| Compound | Space group | Case | Theory | Remark | m<sub>e</sub>* [m₀] | lab value |
|---|---|---|---|---|---|---|
| SrO2 | I4/mmm | at 9 GPa | DFT-PBEsol | - | 0.56 | - |
| C12H18As2O5 | P1 | at 1.5 GPa | rVV10 | - | 1.41 | - |
| monoclinic benzene (C6H6) | P21/c | at 2 GPa | r2SCAN+rVV10 | - | 1.18 | - |
| SiCl<sub>2</sub>F<sub>3</sub>I | Cmce | at 2 GPa | HSE06+D3(BJ) | - | 1.29 | - |
| Ga<sub>2</sub>AlB<sub>2</sub>N<sub>5</sub> | Imm2 | - | DFT (r2SCAN) | - | 0.44 | - |
| B<sub>6</sub>NP<sub>5</sub> | Pmm2 | - | DFT-PBEsol | - | 0.40 | - |
| CsKPH<sub>5</sub> | Cm | - | DFT (r2SCAN) | doubtful | 0.81 | - |
| C<sub>4</sub>H<sub>6</sub>O<sub>2</sub> | P2<sub>1</sub>/c | at 1.5 GPa | rVV10 | doubtful | 8.78 | - |
| C<sub>4</sub>H<sub>4</sub>GaI<sub>3</sub>N<sub>2</sub> | P-1 | -1.2% biaxial strain in the (010) plane | r2SCAN+D3(BJ) | - | 4.84 | - |
| C<sub>18</sub>H<sub>14</sub>O<sub>2</sub>Se<sub>2</sub> | P-1 | +3% biaxial strain in the (001) plane, other dimensions held | AK13 | doubtful | 2.19 | - |
| beta-cristobalite SiO<sub>2</sub> | I-42d | +4.5% shear strain between [100] and [001] | DFT-PBEsol | - | 0.55 | SiO2 (amorphous): electron mass 0.5 m_e (film, tunnelling effective mass, thermally grown thin oxide, Fowler-Nordheim tunnelling) |
| C<sub>6</sub>H<sub>8</sub>N<sub>2</sub> | P2<sub>1</sub>/c | - | DFT (LDA) | - | 2.06 | - |
| TiCl<sub>2</sub> | Fmm2 | +0.5% biaxial strain in the (010) plane | rVV10 | doubtful | 1.24 | - |
| AgBi3O6 | P2/m | on the lattice of CuBi3O6 | DFT (r2SCAN) | doubtful | 1.25 | - |
| CsCl-type BaS | - | at 3 GPa | GLLB-SC | - | 0.38 | - |
| PbHgZn<sub>2</sub>Te<sub>4</sub> | P3m1 | - | BEEF-vdW | - | 0.12 | - |
| PbHg<sub>2</sub>S<sub>3</sub> | P3m1 | - | DFT (r2SCAN) | - | 0.16 | - |
| CdGeO<sub>3</sub> | R-3c | - | DFT-PBEsol | - | 0.18 | - |
| pyrite-type SnO<sub>2</sub> | Pa-3 | +2.25% shear strain between [110] and [001] | DFT-PBEsol | - | 0.13 | unstrained SnO2 (P42/mnm): electron mass 0.3 m_e (density-of-states) |
| KAgC<sub>2</sub>N<sub>2</sub> | R-3m | -2% uniaxial strain along [1-100] | DFT-PBEsol | doubtful | 0.80 | - |
| Sn<sub>6</sub>H<sub>16</sub>O<sub>4</sub>P<sub>2</sub> | P-1 | +1.5% biaxial strain in the (100) plane | r2SCAN+D3(BJ) | - | 0.59 | - |
| tetragonal perovskite SrSnO<sub>3</sub> | - | -1.5% biaxial strain in the (001) plane | hybrid DFT (HSE06) | - | 0.30 | - |
| Ba2Si3O8 | P21 | +1.5% biaxial strain in the (001) plane | DFT (r2SCAN) | - | 0.47 | - |
| Se<sub>2</sub>S | P1 | -3.6% biaxial strain in the (001) plane | rev-vdW-DF2 | - | 0.29 | - |
| WO<sub>3</sub> | P-42<sub>1</sub>m | +1.5% shear strain between [110] and [001] | DFT-PBEsol | - | 0.33 | unstrained WO3 (P21/c): electron mass 0.9 m_e (298 K, approximate value) |
| Na<sub>2</sub>TlAsO<sub>4</sub> | I-42m | on the lattice of Na2TlPO4 | MS1 | - | 0.71 | - |
| RbSO4F | P-1 | - | PBEsol+D3 | doubtful | 6.87 | - |
| C10H10F6IN2P | C2/m | - | r2SCAN+D4 | doubtful | 2.48 | - |
| Cd<sub>3</sub>ZnSe<sub>4</sub> | P-43m | - | hybrid DFT (HSE06) | - | 0.12 | - |
| ilmenite-type LiNbO3 | R-3 | +0.75% uniaxial strain along [1-100] | DFT-PBEsol | doubtful | 2.32 | - |
| Ca2PH | P4/nmm | - | DFT-PBEsol | - | 0.62 | - |
| C<sub>4</sub>Cl<sub>6</sub>Ge<sub>2</sub>O<sub>4</sub>Ru | P2<sub>1</sub>/c | at 4 GPa | rVV10 | doubtful | 3.24 | - |